Computed values

According to transition-state theory on ωB97M-V//PBE0-D3(BJ), the gas-phase reaction Ir(Me-amd)3 + H2O → Ir(OH)(Me-amd)2 + HMe-amd (Me-amd: N,N'-dimethylacetamidinato) (remark: not checked against measurements; the saddle lies below the separated products; the barrier from the reactants' complex may be much higher) has a log10 of the rate per molecule in s⁻¹ under 100 Pa of the co-reactant (200 °C) of -4.6, a log10 of the rate per molecule in s⁻¹ under 100 Pa of the co-reactant (300 °C) of -3.5 and a log10 of the rate per molecule in s⁻¹ under 100 Pa of the co-reactant (400 °C) of -2.7. According to transition-state theory on ωB97M(2)//PBE0-D3(BJ), the gas-phase reaction Ir(iPr-amd)(chd) + H2 → IrH(chd) + HiPr-amd (chd: 1,3-cyclohexadiene, iPr-amd: N,N'-diisopropylacetamidinato) (remark: not checked against measurements; the saddle lies below the separated products; oxidative addition wasn't searched) has a log10 of the rate per molecule in s⁻¹ under 100 Pa of the co-reactant (400 °C) of -2.1. At the transition-state theory on r2SCAN-D4//PBE0-D3(BJ) level, the gas-phase reaction Pt(Me-amd)2 + H2O → Pt(OH)(Me-amd) + HMe-amd (Me-amd: N,N'-dimethylacetamidinato) (remark: not checked against measurements; the saddle lies below the separated products; the barrier from the reactants' complex may be much higher) shows a log10 of the rate per molecule in s⁻¹ under 100 Pa of the co-reactant (400 °C) of -2.1. At the transition-state theory on ωB97M-V//PBE0-D3(BJ) level, the gas-phase reaction SiH2(NEt2)2 + HF → SiH2F(NEt2) + HNEt2 (remark: not checked against measurements; the reactants first form a complex; the barrier from the reactants' complex may be much higher) shows a log10 of the rate per molecule in s⁻¹ under 100 Pa of the co-reactant (200 °C) of 1.7, a log10 of the rate per molecule in s⁻¹ under 100 Pa of the co-reactant (300 °C) of 1.7 and a log10 of the rate per molecule in s⁻¹ under 100 Pa of the co-reactant (400 °C) of 1.7. According to transition-state theory on PBE0-D3(BJ)//ωB97M-V, the gas-phase reaction Y(OMe)3 + NH3 → Y(NH2)(OMe)2 + MeOH (remark: not checked against measurements; the saddle lies below the separated products; the reactants first form a complex; the barrier from the reactants' complex may be much higher) has a log10 of the rate per molecule in s⁻¹ under 100 Pa of the co-reactant (200 °C) of -0.9, a log10 of the rate per molecule in s⁻¹ under 100 Pa of the co-reactant (300 °C) of 0.6 and a log10 of the rate per molecule in s⁻¹ under 100 Pa of the co-reactant (400 °C) of 1.7.